We ran r²SCAN (our DFT code, on a learned potential's structure, mesh ang: 32) on a Ru (20-21) grain boundary with interstitial S at site 1 and substitutional O at the loose site and found that its segregation energy per defect is -1.59 eV and its grain-boundary energy γGB is -1.10 J/m2.
When the insertion of AlH into H3Si-PH2 is calculated with CCSD(T) at the basis limit, the energy barrier of the insertion reaction is 41.86 kJ mol⁻¹ and the reaction energy E_rxn is -144.78 kJ mol⁻¹.
We ran r²SCAN (VASP, relaxed, arrangements: 3) on the Si²⁺ → Si³⁺ → O hop of O in Si(001)/SiO2 interface model B (entry 16, Si–Si = 2.32 Å, Si–O–Si = 138°) and found that its E_form vs. the atom in crystalline Si is -1.98 eV.
We ran r2SCAN meta-GGA on the Σ13(134) Ir grain boundary co-doped with C in interstitial position 3, F on the open Ir site and O on the tight Ir site and found that its segregation energy per defect is -1.27 eV, its grain-boundary energy γGB is 0.23 J/m2 and its grain boundary expansion is 1.16 Å.
When the second configuration of the Σ3(111) grain boundary in copper is calculated with LDA (SIESTA, on a learned potential's structure, single-ζ, mesh ang: 56, transmission mesh ang: 200), the area-specific resistance (ASR) is 0.051 fΩ m².
We ran r2SCAN meta-GGA on the Al_Si defect coordinated to 2 Ge and 2 Si at site 1 in plane 4 of Si0.5Ge0.5/a-Ti0.50(Si,Ge)0.50 junction sample 14 and found that its ΔV (doped − undoped) is 2.22 Å³, its E_res after dopant removal is 0.00037 eV and its absolute residual volume change after dopant removal is 0.14 Å³.
We ran r²SCAN (CP2K, on a learned potential's structure, spin orbit: False) on As migration along O-Si⁴⁺-O at the Si(111)/SiO2 interface under +0.1% strain (model A, around site 14, Si-O-Si angles 139° and 118°) and found that its E_form vs. the atom in crystalline Si is 3.78 eV.
When oxygen chemisorbed on a one-atom-thick tungsten overlayer on the (110) face of molybdenum is calculated with r²SCAN (VASP, free layers: 2, k points: 12, layers: 4), the O adsorption energy at 1/4 ML coverage is -4.26 eV and the ΔWF at 1/4 ML coverage is -0.15 eV.
When chemisorbed O on 1 ML Co/Rh(111) strained by -4% is calculated with the mean of r²SCAN and BEEF-vdW (remark: may be unconverged), the ΔWF at 1/4 ML coverage is 0.50 eV.
When the Sb-for-Si substitution on the amorphous side of the Ti0.50(Si,Ge)0.50/Si0.5Ge0.5 junction (sample 17, site 3, local environment: 3 Ti, 1 Ge, 2 Si) is calculated with HSE06 with spin–orbit coupling, the segregation energy with respect to a bulk site is -1.36 eV and the electron SBH shift is 0.03 eV.
When Ru (20-21) GB with O_i (site 1) + C_Ru (loose site) + S_Ru (tight site) is calculated with LDA (SIESTA, on a learned potential's structure, single-ζ), the area-specific resistance (ASR) is 0.991 fΩ m².
When the Si⁰ → Si²⁺ → O hop of Ge in Si(001)/SiO2 interface model B (entry 46, d_Si-Si = 2.34 Å, θ_Si-O-Si = 150°, strain ε = +1.4%) is calculated with HSE06 hybrid DFT, the E_form vs. the atom in crystalline Si is 4.38 eV.